Calculated properties

DFT (PBEsol) gives LaSc5O9 (Cm) a static permittivity of 24.5.
r2SCAN meta-GGA predicts that Be3ZnS2Se2 (R3m) (-1.5% biaxial strain in the (0001) plane) has a static permittivity of 7.8.
DFT (PBEsol) predicts that Al3PAsSb (Cm) (remark: doubtful) has a static permittivity of 12.1.
DFT (PBEsol) predicts that Ba2ScAuO6 (Fm-3m) has a static permittivity of 24.0.
r2SCAN meta-GGA predicts that Ga2Al3P3As2 (R3m) (-0.5% biaxial strain in the (0001) plane) has a static permittivity of 10.6.
DFT (PBEsol) gives H8PNF2 (F-43m) (remark: doubtful: two programs disagree under PBEsol) a static permittivity of 45.9.
DFT (PBEsol) gives MgGa2PbN4 (I-42m) (on the lattice of MgGa2SnN4) (remark: doubtful) a static permittivity of 12.7.
r2SCAN meta-GGA gives ordered MgSi0.75Ge0.25N2 (P1) ([010] axis strained uniaxially by +2.4%) a static permittivity of 8.5.
r2SCAN meta-GGA gives CaNb2O6 (C2/m) (ε_biax = +1% in the (001) plane) a static permittivity of 16.0. Experimentally, unstrained CaNb2O6 (Pbcn) has a static permittivity of 22.8 (298 K, component 11, at 5-500 kHz).
r2SCAN meta-GGA gives ordered Mg0.75Zn0.25Se (Amm2) (+2% equibiaxial strain in (010), other strain components zero) a static permittivity of 7.5.
PBEsol+D3(BJ) gives B4 MgSe (ε_biax = -1% in the (0001) plane) a static permittivity of 7.0.
DFT (PBEsol) gives SrPdH6 (R-3m) a static permittivity of 14.0.
DFT (PBEsol) gives B3 BeSe (ε_biax = +1% in the (001) plane) a static permittivity of 7.8.
r2SCAN meta-GGA predicts that ZnSiAsP (I212121) has a static permittivity of 11.9.
DFT (PBEsol) predicts that RbAuSeS2 (C2/c) has a static permittivity of 9.6.
DFT (PBEsol) predicts that TlSbF6 (C2/m) (+1% equibiaxial strain in (001), other strain components zero) has a static permittivity of 7.6.
LDA+U predicts that KNa2VO4 (I-42m) has a static permittivity of 7.3.
r2SCAN meta-GGA predicts that NaLi2VS2Se2 (Cmm2) has a static permittivity of 4.1.
DFT (PBEsol) predicts that SrGaSb (P3m1) (remark: doubtful) has a static permittivity of 30.4.
r2SCAN meta-GGA predicts that Cs2TiBr5I (I4mm) has a static permittivity of 7.4.
r2SCAN meta-GGA predicts that wolframite InTaO4 (P2/c) ([100]–[010] shear strain: +6.75%) has a static permittivity of 17.0.
r2SCAN meta-GGA gives Y2SH4 (R-3m) a static permittivity of 16.2.
r2SCAN meta-GGA gives ordered Ba0.5Ca0.5Te (R3m) (cell parameters taken from BaSrTe2) a static permittivity of 13.4.
r²SCAN+D3(BJ)-ATM predicts that Sr4B2O6BrCl (P3m1) has a static permittivity of 8.4.